First-principles data

Y5La3Sb8 (R-3m) | DFT-r2SCAN | formation energy: -1.45 eV/atom
Ru3Ge4 (C2/m), on the lattice of Ni3Ge4 | DFT-r2SCAN | density of states within about 0.2 eV of the Fermi level: 0.530 states/eV per atom